Simulation summary

MnGe$_{4}$Te$_{5}$ (I4) was studied in PET-OMat-S (machine-learned potential) (remark: not the ground state), where its ΔE$_{f}$ equals -0.08 eV/atom.

Ti$_{3}$TaSe$_{8}$ (P-3m1) was studied in r²SCAN+rVV10, where its ΔE$_{f}$ equals -1.21 eV/atom.

Y$_{2}$Li$_{2}$In (P4/mbm) was studied in HSE06 (remark: doubtful: it includes the strain energy of another functional's geometry), where its ΔE$_{f}$ equals -0.18 eV/atom.

U$_{2}$Nb (I4/mmm) was studied in HSE06, where its ΔE$_{f}$ equals 0.14 eV/atom.

Ag$_{3}$Cu$_{2}$NiSb$_{2}$ (R3m) was studied in r2SCAN, where its ΔE$_{f}$ equals 0.15 eV/atom.

SrPd$_{3}$Cu$_{2}$ (P6/mmm) was studied in r2SCAN, where its ΔE$_{f}$ equals -0.40 eV/atom.

RaSrBiSbO$_{6}$ (F-43m) was studied in r2SCAN, where its ΔE$_{f}$ equals -2.21 eV/atom.

Within HSE06, AgGe$_{2}$As$_{3}$ (Imm2) is found to have a ΔE$_{f}$ of 0.00 eV/atom.

Within r2SCAN, MnAu$_{3}$Cu (C2/c) is found to have a ΔE$_{f}$ of -0.17 eV/atom.

Within PBEsol, monoclinic AlGaIn6N6Sb2 (Cm) is found to have a ΔE$_{f}$ of 0.04 eV/atom.

Nb$_{2}$Fe$_{3}$Mo (R-3m) was studied in r²SCAN+rVV10, where its ΔE$_{f}$ equals 0.21 eV/atom.

AuZn$_{2}$ (Immm) was studied in MS-PBEl, where its ΔE$_{f}$ equals -0.20 eV/atom.

Within MACE-MPA-0 (machine-learned potential), Hf$_{2}$V$_{2}$SiGe (Cmcm) is found to have a ΔE$_{f}$ of -0.65 eV/atom.

Within PBEsol, WRh$_{7}$ (Fm-3m) is found to have a ΔE$_{f}$ of -0.12 eV/atom.

Experimentally, NbFe2 (P63/mmc) has a formation enthalpy of -11.1 kcal/mol (298 K). Within LAK, NbFe$_{2}$ (Fd-3m) (moments aligned ferromagnetically) (remark: doubtful: it includes the strain energy of another functional's geometry) is found to have a ΔE$_{f}$ of 0.29 eV/atom.

Within RPA@r²SCAN, ScWN$_{3}$ (R3c) is found to have a ΔE$_{f}$ of -0.93 eV/atom.

Within PBEsol, HgZnSi$_{2}$O$_{6}$ (P3m1) is found to have a ΔE$_{f}$ of -1.50 eV/atom.

Ga$_{3}$AsSb$_{2}$ (Cm) was studied in HSE06 (remark: doubtful: it includes the strain energy of another functional's geometry), where its ΔE$_{f}$ equals 0.03 eV/atom.

Within MS0, Cu$_{5}$Ge (C2/m) (remark: doubtful: it includes the strain energy of another functional's geometry) is found to have a ΔE$_{f}$ of -0.03 eV/atom.

Cs$_{5}$KSb$_{2}$ (P-6m2) was studied in r2SCAN, where its ΔE$_{f}$ equals -0.53 eV/atom.

La$_{2}$Zr$_{2}$Se$_{7}$ (Fd-3m) was studied in SevenNet-l3i5 (machine-learned potential), where its ΔE$_{f}$ equals -1.57 eV/atom.

Rb2PtF6 (P-3m1) was studied in SCAN, where its ΔE$_{f}$ equals -2.42 eV/atom.

In5Ga2Sb7 (R3m) was studied in MACE-MPA-0 (machine-learned potential), where its ΔE$_{f}$ equals -0.12 eV/atom.

Within HSE06, GaB$_{3}$N$_{3}$As (P3m1) (remark: doubtful: it includes the strain energy of another functional's geometry) is found to have a ΔE$_{f}$ of -0.19 eV/atom.

C$_{7}$H$_{4}$Cl$_{2}$O (P2$_{1}$) was studied in LDA (remark: doubtful: it includes the strain energy of another functional's geometry), where its ΔE$_{f}$ equals -0.18 eV/atom.

ZrMoS$_{2}$Te$_{2}$ (P-6m2) was studied in optPBE-vdW, where its ΔE$_{f}$ equals -0.70 eV/atom.

MgSbSe$_{2}$I (C2/m) was studied in PET-OMAD-S (machine-learned potential), where its ΔE$_{f}$ equals -0.75 eV/atom.

Within revTPSS, Ca$_{3}$Ag$_{2}$Sn (P4/mmm) (remark: doubtful: it includes the strain energy of another functional's geometry) is found to have a ΔE$_{f}$ of -0.39 eV/atom.

Within MACE-MPA-0 (machine-learned potential), Ni4GeSi3 (P4mm) is found to have a ΔE$_{f}$ of -0.37 eV/atom.

Within PBEsol, CsBiS$_{2}$ (R3m) is found to have a ΔE$_{f}$ of -0.81 eV/atom.

SrPdPb3 (I4mm) was studied in OFR2, where its ΔE$_{f}$ equals -0.42 eV/atom.

Nb$_{2}$Mo$_{2}$S$_{7}$Se (P3m1) was studied in rev-vdW-DF2, where its ΔE$_{f}$ equals -1.06 eV/atom.